{"compound": "MgCd2ZnTe4", "space_group": "R3m", "method": "DFT (PBEsol)", "lattice constant a [Å]": 4.503, "lattice constant c [Å]": 88.62, "density [g/cm³]": 5.281, "mean distance to the nearest neighbour [Å]": 2.737}
{"compound": "Cr4BC", "space_group": "I422", "system": "(001) plane strained biaxially by -0.8%", "method": "r2SCAN meta-GGA", "lattice constant a [Å]": 4.990, "lattice constant c [Å]": 4.296, "density [g/cm³]": 7.166, "mean distance to the nearest neighbour [Å]": 2.145, "shortest distance from Cr to its first shell of neighbours [Å]": 2.145, "longest distance from Cr to its first shell of neighbours [Å]": 2.723}